Computed values

activated complex of the bimolecular gas-phase abstraction in which CoCl2 and CH3 react to form CoCl and CH3Cl, along the triplet reaction coordinate
functional: ωB97X-D3(BJ)
net spin population on the first reactant fragment: 2.02

prereaction complex for the ligand exchange MoOCl3(g) + BH3(g) → MoH(O)Cl2(g) + BH2Cl(g), calculated as a doublet
functional: ωB97X-D3(BJ)
net spin population on the first reactant fragment: 0.99